First-principles data

Calculations on AgTaP$_{2}$ (space group R$\bar{3}$m, #166) with GGA-PBEsol yield a V/N of 17 Å^3/atom.